Simulation summary

Calculations on vacancy-mediated migration of iridium in Ni<sub>2</sub>Si (Pnma) (Ni sublattice, paired with V_Ni, lattice parameters b < a < c) with PBEsol on r2SCAN geometries (remark: the same calculation in r2SCAN missed its lab check) yield a diffusion activation energy at constant vacancy concentration of 1.31 eV. Calculations on a free-standing (001) film of 6 cation layers cut from polar orthorhombic (Pca21) Hf0.5Zr0.5O2 (polar axis c, Hf and Zr in alternate planes, 1×2 cell, with 2 × (OH⁻ added on the positive face and H⁺ added on the negative face), doped with 2 Sc for Hf and 1 O vacancy per 53 Å² cell, dopants in the outermost cation layer at the polarization's negative face) with r2SCAN on r2SCAN+rVV10 geometries (remark: the same calculation in r2SCAN+rVV10 missed its lab check; includes a rearrangement of a face with the dopants in the middle) yield a segregation energy relative to the film centre, negative if favourable of -0.377 eV per Sc. Calculations on Rh(CH<sub>2</sub>CHCH)(ads) on Rh(100) with optB88-vdW//rev-vdW-DF2 (remark: the same calculation in rev-vdW-DF2 missed its lab check) yield a formation energy w.r.t. Rh(s) + CH<sub>4</sub>(g) + H<sub>2</sub>(g) of 2.81 eV. Calculations on Sn at the coincidence interface of Ru(0001) with two sheets of graphene (one solute atom per 0.82 nm², matched at 13:16 surface cells, rotated by 13.9°, graphene strained by -1% and -1%) with rev-vdW-DF2 (remark: not checked against measurements; an idealized interface, with no sites tried inside the graphene) yield a ΔE<sub>seg</sub> for the most stable segregation site, bulk Ru substitutional reference (negative = attractive) of -1.59 eV. With HSE06, we obtain for a gallium–fluorine defect pair (Ga<sub>Zr</sub>–F<sub>O</sub>) in monoclinic ZrO<sub>2</sub> (charge +1, spin 1/2, on the O site with 3 Zr at a mean 2.09 Å, about C1 symmetry, nucleus: Zr with 7 O at 2.03 to 2.30 Å, 2.3 Å from the atom with the most spin) (remark: a lower, rearranged state exists) a ⁹¹Zr nuclear quadrupole coupling constant (NQCC) of -30.1 MHz, an EFG asymmetry (V<sub>xx</sub> − V<sub>yy</sub>)/V<sub>zz</sub> of 0.75, a N↑ − N↓ in the atom's Voronoi cell of -0.010 electrons, a s contribution to the site's PAW-sphere spin magnetisation of -0.002 electrons, an integrated p spin density inside the atomic PAW sphere of -0.001 electrons and a d-projected spin magnetization within the atom's PAW sphere of -0.007 electrons. Calculations on a Ga atom (neighbours O at 1.86, 1.88, 1.89 and 1.89 Å; H at 2.06 Å; nearest metal Ga at 3.13 Å; 2.06 Å from the defect) at an O vacancy with one H 3.7 Å away (charge 0; as H on metal; the missing O was bonded to 3 Ga; the metals nearest to the vacant site are Ga at 1.8 Å, Ga at 1.9 Å, In at 2.7 Å, Ga at 2.9 Å and Ga at 3.8 Å) in amorphous In-Ga oxide (In:Ga = 1:2) with r2SCAN (remark: a learned potential made the glass; this form is never the stable one in HSE06) yield an atomic s spin population ρ<sub>s</sub> in the PAW sphere of 0.009 electrons, a p component of the local spin magnetization in the PAW sphere of 0.009 electrons and a d spin density integrated over the atom's PAW sphere of 0.001 electrons. Calculations on In(acac)3 adsorbed on hydroxylated bixbyite In2O3(111), with 3.4 bridging OH per nm² (intact molecule, surface coverage 0.56 nm^-2) with HSE06-D3//r2SCAN+rVV10 (remark: not checked against measurements; partly dissociated, with a bond stretched by over 18%; a bond of the surface opens) yield an adsorption energy, defined as E(adsorbate/surface) − E(surface) − E(free adsorbate) of -2.68 eV. With r2SCAN on r2SCAN+rVV10 geometries, we obtain for a surface N atom (bonded to 2 Si, and to C of the adsorbate; 0.3 Å below the adsorbate-free surface's top heavy atom; one of 2 alike) beside reacted hexafluoroacetylacetone (enol) (split into C5HF6O2 (on N and Si) and H (on N)) on bare β-Si3N4(0001) (coverage 0.67 per nm²) (remark: the surface is metastable, as it has a lower form; other products may be lower) a Bader charge on N in the ground state of -1.88 e and a Bader charge on N in the core-hole state, including the charge of the hole of -1.51 e. Calculations on a Zn atom (bonded to 4 O; 2.99 Å from the defect) at an O vacancy holding two H (charge +2; as one H on metal and a hydroxyl; the missing O was bonded to 3 In and 1 Zn; nearest metals In at 2.0 Å, Zn at 2.3 Å, In at 2.4 Å, In at 2.8 Å and Zn at 2.8 Å) in amorphous In-Ga-Zn oxide (In:Ga:Zn = 2:1:3) with LAK on r2SCAN geometries (remark: such values missed their lab check; a learned potential made the glass) yield a nuclear quadrupole coupling constant C_Q of ⁶⁷Zn of 28.2 MHz. With r2SCAN+rVV10, we obtain for the band of the rock of CH2 bonded to two C (the lower in wavenumber of 2 such; 2 modes per cell) at the reacting site after the step Ru(EtCp)2 → C14H17Ru* + H* (Ru(EtCp)2 dissociates at a C-H bond of an ethyl's CH3) on pristine Ir(111) (lateral cell size 1.0 nm²) (remark: the product may have lower forms) a portion of the band attributable to the stated motion of 29 %. Calculations on an adsorbed molybdenum cluster of 2 atoms on single-layer MoTe<sub>2</sub> (best structure from the search, no reaction with the substrate) with PBEsol (remark: the same calculation in r2SCAN+rVV10 missed its lab check; the cluster lies on the sheet's other side; rests on an intact structure that is metastable against reacting with the surface) yield an energy released per atom on forming the adsorbed cluster from free gas-phase atoms (positive if exothermic) of 3.07 eV. With HSE06, we obtain for platinum substituting for tin (Pt<sub>Sn</sub>) in tetragonal rutile SnO<sub>2</sub> a shortest Pt–O bond length, q = +1 of 1.94 angstrom, a displacement of Pt from the lattice site in charge state +1 of 0.00 angstrom, a shortest Pt–O bond length, q = 0 of 2.01 angstrom and a displacement of Pt from the lattice site in charge state 0 of 0.00 angstrom. With ωB97M-V/SMD//B3LYP-D4, we obtain for the aqueous GeH(OH)<sub>2</sub>-SiH<sub>3</sub> + NH<sub>2</sub>O⁻ reaction (Ge–Si cleavage, SiGe cluster model) (3 extra explicit H2O, [etchant] = 1 M, associative pathway) (remark: this method missed its lab check; ωB97M-V's barriers for Ge and SiGe are far above those from measured etch rates) a Gibbs free energy of activation ΔG‡ at 25 °C for the greatest climb from the reactants or any previously reached minimum of 84.4 kJ mol⁻¹, a common logarithm of the transition-state theory (TST) rate per bond per second in 1 molar etchant at 25 °C of -2.0 and a per-bond log_10(k<sub>TST</sub>/L mol⁻¹ s⁻¹) at 25 °C in the dilute limit of -2.0. With RPBE//rev-vdW-DF2, we obtain for the elementary step Cu(hfac)(cod)* → Cu(cyclo[CCH<sub>2</sub>CH<sub>2</sub>CHCHCH<sub>2</sub>CH<sub>2</sub>CH])(hfac)* + H* on θ-CuAl<sub>2</sub>(001) (Al termination) precovered with 1.6 CH<sub>3</sub>CH(CH<sub>2</sub>)CH<sub>3</sub>/nm² (1.83 nm² cell, cod: 1,5-cyclooctadiene, hfac: hexafluoroacetylacetonate) (remark: the layer has a lower arrangement that the search missed; the barrier may be too high, as the path starts above the reactants' lowest state; the barrier may be too low, as DFT didn't follow the whole path; the clean surface was searched harder than the layer; the clean surface's value is doubtful; it binds differently on the clean surface) a ΔE<sub>a</sub>,app (covered − clean), with gas-phase reference states of -0.16 eV. With PBEsol on HSE06 geometries, we obtain for P on Si's site next to Y on Zr's site in ZrSiO4 (I41/amd) (charge +1, spin 1/2, about Cs symmetry, nucleus: O with 1 Si at 1.60 Å and 2 Zr at 2.15 to 2.30 Å, 2.67 Å from the atom with the most spin, mean of 2 alike) a ¹⁷O Fermi contact term of -1.45 MHz, an electron–nuclear dipolar coupling constant T for ¹⁷O (A∥ = A<sub>iso</sub> + 2T) of -8.99 MHz and a N↑ − N↓ in the atom's Voronoi cell of 0.056 electrons. With rev-vdW-DF2, we obtain for solid Ni(tmeda)(acac)2 (molecular crystal, space group Pc, 2 formula units per primitive cell) (remark: this method missed its lab check on differences between like compounds) a zero-point energy difference (gas − solid) of -5.7 kJ mol⁻¹. With HISS, we obtain for Hf_Al near the a-HfO<sub>2</sub>/a-Al<sub>2</sub>O<sub>3</sub> interface (5.1 Å into the amorphous Al2O3 from interface 1, at a site bonded to 5 O, Fermi level at the VBM of amorphous HfO2, against hcp Hf and fcc Al) (remark: one site in one model; a hybrid's energy for a metal is a doubtful reference; not checked against measurements) a defect formation energy E<sub>f</sub> for q = +1 of -5.25 eV. With r2SCAN, we obtain for a hydroxyl's O at interstitial H (charge +1) in InGaZnO<sub>4</sub> in a low-density amorphous state at 5.24 g/cm³ (remark: such values missed their lab check; a learned potential made the glass; some sites aren't minima in HSE06; some sites include a lasting rearrangement of the glass) an average magnitude of C_Q = e²qQ/h for ¹⁷O across 36 sites of 6.32 MHz, a 36-site minimum of the magnitude of C_Q = eQV_zz/h for O-17 of 4.84 MHz, a highest absolute value of C_Q(¹⁷O) across 36 sites of 7.56 MHz and a 1σ scatter of absolute ¹⁷O C_Q values over 36 sites of 0.72 MHz. Calculations on In<sub>0.5</sub>Ga<sub>0.5</sub>As (110) surface, bare before adsorption, with 8.2 × 10¹⁴ Cl atoms/cm² adsorbed (lateral cell area of 1.46 nm²) with r2SCAN+rVV10 (remark: a rebuilt layer, which a real surface needn't reach; the alloy is an ordered stand-in) yield a ⟨q<sub>Bader</sub>⟩, added Cl, CN_Ga = 1 of -0.59 e and a mean Cl-Ga bond length for added Cl bonded to 1 Ga of 2.164 angstrom. Calculations on an O atom (bonded to 1 In, 1 Ga and 1 Zn; 3.49 Å from the defect) at interstitial H (charge -1; as H on metal; nearest metals Ga at 1.6 Å, Ga at 2.3 Å, Ga at 2.5 Å, Ga at 2.7 Å and Ga at 3.0 Å) in amorphous indium gallium zinc oxide with an atomic ratio of In:Ga:Zn = 2:3:1 with LAK on r2SCAN geometries (remark: such values missed their lab check; a learned potential made the glass; usually not the lowest form at this charge) yield a C_Q (e²qQ/h) of ¹⁷O of 4.50 MHz. Calculations on CH<sub>2</sub>NH(a) → CH<sub>2</sub>N(a) + H(a) on Ti<sub>5</sub>Si<sub>3</sub>(0001)-Si/Ti with optB88-vdW//rev-vdW-DF2 (remark: the same calculation in rev-vdW-DF2 missed its lab check; the program warned about an electronic state) yield an activation energy (E<sub>a</sub>) relative to the adsorbed reactant state of 0.58 eV and a TS energy vs. gas-phase reactant of -2.16 eV. With r2SCAN, we obtain for W_Si at the Si core of the 90° Shockley partial dislocation in SiC (F-43m) (Burgers vector 1/6⟨112⟩, line along ⟨110⟩, glide plane (111), core structure: glide set, with the double-period reconstruction, one defect per 12.3 Å of line) (remark: not checked against measurements) a charge transition level ε(+1/0) at the dislocation core, relative to the bulk VBM of 1.22 eV, a Fermi level above the bulk VBM at which the defect in the bulk changes between charge states +2 and +1 of 0.81 eV and a Fermi level above the bulk VBM at which the defect in the bulk changes between charge states +1 and 0 of 1.39 eV. Calculations on substoichiometric polar Pca2_1 ZrO<sub>2</sub> with uncompensated oxygen vacancies occupying 3.12% of the O sublattice (lattice-matched to the (001) plane of the polar phase at 0% biaxial strain, in its own lowest-energy orientation, Zr<sub>32</sub>O<sub>62</sub> supercell) with r2SCAN+rVV10 (remark: not checked against measurements) yield a computed E<sub>g</sub> (counting any defect levels) of 1.60 eV. With r2SCAN, we obtain for O at a vacancy trap on the Hf sublattice of HfB<sub>2</sub> (P6/mmm) (remark: not checked against measurements) a log₁₀ c<sub>v</sub> for 50% O trapping at 100 °C (c<sub>v</sub> in vacancies per host atom) of -25.1, a log₁₀ c<sub>v</sub> for 50% O trapping at 400 °C (c<sub>v</sub> in vacancies per host atom) of -14.5 and a log₁₀ c<sub>v</sub> for 50% O trapping at 800 °C (c<sub>v</sub> in vacancies per host atom) of -9.6.